{"formula": "InGaZnO4 with an amorphous structure", "case": "In atom (bonded to 6 O; 2.83 Å from the defect) at interstitial H (charge -1; as a hydroxyl; nearest metals Ga at 2.4 Å, Zn at 2.6 Å, In at 2.8 Å, Ga at 3.1 Å and Zn at 3.3 Å)", "xc": "HSE06 on r2SCAN geometries", "remark": "such values missed their lab check, which had only other elements; a learned potential made the glass; metals trap two of the electrons, and in HSE06 such forms are almost never as stable as charge +1; includes a lasting rearrangement of the glass", "quadrupole coupling C_Q of ¹¹⁵In [MHz]": -309}